Calculated properties

Q: What does MACE-MPA-0 (machine-learned potential) give for Si2N2O in Cmc21 (-3% biaxial strain in the (001) plane, other dimensions held)?
A: The energy relative to the unstrained cell is 19.88 meV/atom and the mean in-plane stress, positive in tension is -8.313 GPa.